Simulation summary

We ran r²SCAN on Y2MgTiN [P4/mmm] and found that its worst-axis ρ0λ is 29.0 ×10⁻¹⁶ Ω m².

We ran r²SCAN on orthorhombic W₆B₄C [Pbam] and found that its Re εr at 633 nm wavelength is 1.8 and its imaginary dielectric function ε2(633 nm) is 36.

When tetragonal LaCrFeC₂ [I-4m2] is calculated with r²SCAN, the magnitude of e²qQ/h at the Cr site is 17.8 MHz, the frequency of the uppermost Cr NQR line is 8.90 MHz, the zz component of the Fe electric-field-gradient tensor in its principal axis system is 2.84 ×10²¹ V/m², the electric field gradient asymmetry η at the iron nucleus is 0.00, the zz component of the C electric-field-gradient tensor in its principal axis system is -0.99 ×10²¹ V/m² and the electric field gradient asymmetry η at the carbon nucleus is 0.90.

We ran r²SCAN shifted to the HSE06 gap on monoclinic La(OH)S [P2₁/m] and found that its long-wavelength refractive index is 2.11, its high-frequency dielectric constant ε∞ is 4.44, its 589 nm refractive index is 2.19, its birefringence Δn at long wavelengths is 0.182, its birefringence (λ = 589 nm) is 0.220 and its V-number is 18.